Calculated properties

TASK predicts that interstitial H near the Al₂O₃/As-terminated GaAs(001) interface (8.8 Å into the GaAs from interface 1, the upper As-terminated (001) face of GaAs against Al2O3, bonded to 1 As + 1 Ga at charge +1, bonded to 1 Ga at charge -1) (remark: one site in one model; the same calculation in HSE06 missed its lab check) has a thermodynamic charge transition level ε(+1/-1) referenced to the GaAs valence band maximum of 0.72 eV.
DFT (r2SCAN) gives an H interstitial near where HfO₂ meets the (110) face of GaAs (6.2 Å into the GaAs from interface 2, the lower (110) face of GaAs against HfO2, bonded to 1 As + 1 Ga at charge +1, bonded to 1 Ga at charge -1) (remark: one site in one model; a metastable level in HSE06; the same calculation in HSE06 missed its lab check) a thermodynamic charge transition level ε(0/-1) referenced to the GaAs valence band maximum of 0.20 eV.